compound	case	theory	remark	result
amorphous InGaZnO4 (cooled at 3 K/ps)	Zn atom (bonded to 4 O at 1.92 to 2.39 Å), defect-free, quenched sample 1	LAK on r²SCAN geometries	such values missed their lab check; a learned potential made the glass	⁶⁷Zn quadrupole coupling C_Q (eQV_zz/h) 37.5 MHz
amorphous In-Ga-Zn oxide (In:Ga:Zn = 1:1:4)	Zn atom (bonded to 4 O; 3.13 Å from the defect) at interstitial H (charge +1; as a hydroxyl; nearest metals Zn at 2.4 Å, Ga at 2.5 Å, Zn at 2.7 Å, Zn at 2.7 Å and Zn at 2.7 Å)	r²SCAN	such values missed their lab check; a learned potential made the glass; includes a lasting rearrangement of the glass	⁶⁷Zn quadrupole coupling C_Q (eQV_zz/h) 32.6 MHz; quadrupolar asymmetry 0.27
amorphous indium zinc oxide with an atomic In:Zn ratio of 1:3	Zn atom (bonded to 4 O; 3.64 Å from the defect) at an O vacancy (charge 0; the missing O was bonded to 2 In and 2 Zn; nearest metals In at 1.4 Å, Zn at 2.1 Å, In at 2.7 Å, Zn at 3.2 Å and Zn at 3.3 Å)	r²SCAN	such values missed their lab check; a learned potential made the glass; includes a lasting rearrangement of the glass	⁶⁷Zn quadrupole coupling C_Q (eQV_zz/h) -24.8 MHz; quadrupolar asymmetry 0.11
amorphous indium zinc oxide with an atomic In:Zn ratio of 1:5	Zn atom (bonded to 4 O; 2.54 Å from the defect) at interstitial H (charge -1; as a hydroxyl; nearest metals Zn at 2.3 Å, Zn at 2.4 Å, Zn at 2.4 Å, Zn at 2.5 Å and In at 2.8 Å)	LAK on r²SCAN geometries	such values missed their lab check; a learned potential made the glass; it may ionize in a larger cell; metals trap two of the electrons, and in HSE06 such forms are almost never as stable as charge +1; the sign means little, as η is near 1	⁶⁷Zn quadrupole coupling C_Q (eQV_zz/h) -18.0 MHz
amorphous indium gallium zinc oxide with an atomic ratio of In:Ga:Zn = 1:1:2	Zn atom (neighbours O at 1.89, 1.94, 2.03 and 2.22 Å; nearest metal Ga at 3.22 Å; 2.47 Å from the defect) at interstitial H (charge +1; as a hydroxyl; nearest metals In at 2.5 Å, Zn at 2.5 Å, Zn at 2.5 Å, Ga at 2.9 Å and In at 3.2 Å)	r²SCAN	such values missed their lab check; a learned potential made the glass	⁶⁷Zn quadrupole coupling C_Q (eQV_zz/h) 29.3 MHz; quadrupolar asymmetry 0.36
amorphous In-Ga-Zn oxide (In:Ga:Zn = 2:1:1)	Zn atom (bonded to 4 O; 3.56 Å from the defect) at an O vacancy (charge +2; the missing O was bonded to 2 In, 1 Ga and 1 Zn; nearest metals Zn at 2.2 Å, Ga at 2.4 Å, In at 2.4 Å, In at 2.6 Å and Zn at 3.5 Å)	LAK on r²SCAN geometries	such values missed their lab check; a learned potential made the glass	⁶⁷Zn quadrupole coupling C_Q (eQV_zz/h) -19.6 MHz